Simulation summary

EAM (force field) run on hcp nickel finished: G_VRH = 69.14 GPa, Hill-averaged Young's modulus = 181.0 GPa, ΔE vs. FCC = 22.13 meV per atom, Poisson's ratio νH in the Hill approximation = 0.309, longitudinal acoustic velocity (polycrystalline average) = 5.300 km s⁻¹, speed of sound (shear waves, polycrystal) = 2.787 km s⁻¹ [lab value: Ni (A1 (fcc), Fm-3m): Poisson's ratio = 0.304; Ni (Fm-3m): shear modulus = 76 GPa (electroformed), Young's modulus = 210 GPa (298 K), transverse speed of sound = 3 km/s (approximate); Ni (phase not stated): longitudinal speed of sound = 6.04 km/s (bulk (plate) velocity)]
HSE run on tetragonal perovskite PTO finished: theoretical min. direct gap = 3.928 eV
optB88-vdW run on PdPtSi (I-4m2) finished: DOS within ~0.2 eV of EF = 0.421 states/eV per atom, avg. Fermi velocity vF = 7.096 10⁵ m/s
r²SCAN run on CuPt-ordered Ga2AsSb (R3m), Pm configuration, 50% heteroatomic pairs finished: theoretical E_gap = 0.0 eV [lab value: GaAs0.5Sb0.5 (alloy, F-43m): band gap = 0.81 eV]
GGA-PBEsol run on Al2Pt4CoMn (R-3m) finished: E_f = -0.6 eV/atom
GGA-PBEsol run on Sn2SrPbO6 (Fm-3m) finished: volume per atom = 13 A^3/atom
r²SCAN run on Li6SiMoO8 (Pm) (remark: doubtful: it includes the strain energy of another functional's geometry) finished: E_f = -2.5 eV/atom
WC run on γ-cuprous bromide finished: theoretical E_gap = 0.4 eV [lab value: band gap = 3.07 eV (zinc blende, 0 K, direct)]